At the RPBE level, substitutional Cl on the Al site at the Σ3 (112)[1-10] symmetric tilt grain boundary of CsCl-type IrAl (one impurity atom per 0.88 nm²) (remark: not checked against measurements) shows a segregation energy from a substitutional site in bulk IrAl (negative if bound) (most stable site) of -0.99 eV.